Simulation summary

According to HSE06 on r2SCAN geometries, an In atom (bonded to 6 O; 3.96 Å from the defect) at an O vacancy (charge 0; the missing O was bonded to 2 In and 1 Ga; nearest metals Ga at 1.8 Å, In at 1.8 Å, In at 2.7 Å, Ga at 2.9 Å and Zn at 3.3 Å) in low-density amorphous structure of InGaZnO4 at 5.53 grams per cubic centimetre (remark: such values missed their lab check, which had only other elements; a learned potential made the glass) has a QCC C_Q for In-115 of 158 MHz.